First-principles data

[r2SCAN] ordered Ga₀.₈₇₅Al₀.₁₂₅As (space group F4̄3m, No. 216), Sr_Al, an ordered alloy: distance from the Sr atom to its nearest neighbour, As (charge 0) = 2.80 Å, displacement of the Sr atom from the lattice site (charge 0) = 0.84 Å, distance from the Sr atom to its nearest neighbour, As (charge -1) = 2.85 Å, displacement of the Sr atom from the lattice site (charge -1) = 0.84 Å